[TASK] Al3In2P4Sb (R3m): conduction-band effective mass = 0.36 m_e
[rVV10] Sn3Pt2S10 (C2/m) (remark: doubtful): conduction-band effective mass = 0.63 m_e
[DFT-r2SCAN] SnPbSSe (P21/m) (remark: doubtful): conduction-band effective mass = 0.16 m_e
[SG4] Zn4HgCdMg2Te8 (Amm2): conduction-band effective mass = 0.09 m_e
[r²SCAN+rVV10] PbMgS2 (R-3m): conduction-band effective mass = 0.32 m_e
[DFT-r2SCAN] BaPbAlBiO6 (F-43m): conduction-band effective mass = 0.18 m_e
[OFR2] Mg8Si3GeO16 (Pm): conduction-band effective mass = 0.44 m_e
[HISS] CuS2C2O6F6 (P-1) (remark: doubtful): conduction-band effective mass = 9.05 m_e
[DFT-PBEsol] Ga2In3P5 (I-4m2): conduction-band effective mass = 0.07 m_e
[DFT-PBEsol] Cu3Na3P2Se2S6 (P1): conduction-band effective mass = 0.27 m_e
[DFT (LDA)] PdGeS2Te (C2/m): conduction-band effective mass = 0.72 m_e
[DFT (LDA)] Si2SeS (P1) (remark: doubtful: the gap is so narrow that the bands may be inverted): conduction-band effective mass = 0.33 m_e
[DFT-PBEsol] BiLi3O4 (I-43m): conduction-band effective mass = 0.42 m_e
[DFT-r2SCAN] TiBa6O8 (Fm-3m) (remark: doubtful: two programs disagree under PBEsol): conduction-band effective mass = 0.65 m_e
[SCAN+rVV10] BaSiTe3 (P-1): conduction-band effective mass = 0.81 m_e
[LAK] NaCl-type MgSe (remark: doubtful): conduction-band effective mass = 0.30 m_e
[DFT-PBEsol] Ag3Cs3As2 (R-3m): conduction-band effective mass = 0.40 m_e
[WC] Al3GaAs2Sb2 (Cm): conduction-band effective mass = 0.09 m_e
[BEEF-vdW] PbO (Pnma) (remark: doubtful): conduction-band effective mass = 0.30 m_e
[DFT-r2SCAN] MgAg2TiS4 (I-4) (remark: doubtful): conduction-band effective mass = 1.23 m_e
[rVV10] BiSbSeTe2 (R-3m), 2D sheet, 3-layer slab (remark: doubtful: the gap is so narrow that the bands may be inverted): conduction-band effective mass = 0.08 m_e
[DFT (LDA)] CsClF (I4/mmm): conduction-band effective mass = 1.73 m_e
[r²SCAN+D3(BJ)] PtHf2S3Se3 (Cm) (remark: doubtful): conduction-band effective mass = 0.98 m_e
[DFT (LDA)] GeSb2SeTe3 (Pm) (remark: doubtful: the gap is so narrow that the bands may be inverted): conduction-band effective mass = 0.14 m_e